diamond cubic Si in Fd-3m, Al on Si's site next to Pt on Si's site, charge 0, spin 1/2, about C1 symmetry, nucleus: Pt with 3 Si at 2.34 to 2.35 Å and 1 Al at 2.44 Å, part of the defect, 2.35 Å from the atom with the most spin / HSE06 (remark: transition-metal guests' couplings missed their lab check; the orbital term is left out, and may be large) / axial component (A$_∥$ − A$_{iso}$)/2 of the ¹⁹⁵Pt hyperfine tensor 270 MHz